DFT results

compound  symmetry  system  theory  electronic density of states near the Fermi level (within about 0.2 eV) [states/eV per atom]
iridium boride Ir2B3  P63/mmc, no. 194  (10-10) surface plane, slab thickness = 8.0 Å  hybrid DFT (HSE06)  0.162